DFT results

1. Nb2Cr3Al (space group R-3m), Sn substituting for Al, 1 in 4: r2SCAN density of states within about 0.4 eV of the Fermi energy 0.604 states/eV per atom
2. MgTiGa$_{2}$ (space group P4/mmm, tetragonal), neutral Ti$_\text{Ga}$ defect, 32-atom cell: rev-vdW-DF2 density of states within about 0.4 eV of the Fermi energy 0.505 states/eV per atom
3. MoBr2Cl2 (space group C2/m): rVV10 density of states within about 0.4 eV of the Fermi energy 0.428 states/eV per atom, spin polarization near E$_{F}$ 58.50 %, Voigt–Reuss–Hill shear modulus 11.09 GPa, Young's modulus (Voigt–Reuss–Hill average) 29.02 GPa, frequency of the highest optical mode at Γ in the computed cell 352.3 1/cm, largest local spin magnetic moment μ$_{spin}$ 0.686 Bohr magnetons
4. Ca2RhIn8 (space group P4/mmm), neutral In vacancy (site 2 of 3), 33-atom cell: r2SCAN density of states within about 0.4 eV of the Fermi energy 0.405 states/eV per atom